DFT results

We ran DFT (r2SCAN) on the substitutional-interstitial Mo-B pair (Mo on the Cu site) in Cu (space group Fm-3m) (108-site supercell, pair separation 4.11 Å, 1 common host neighbor, B coordinated by 6 Cu) (remark: not checked against measurements; the lone B has another site of nearly the same energy) and found that its binding energy (positive for attraction) is 0.019 eV.